DFT results

DFT (r2SCAN) predicts that triclinic Ta5Ni2Ge3 (No. 1) has an average volume per atom of 15.4 A^3/atom.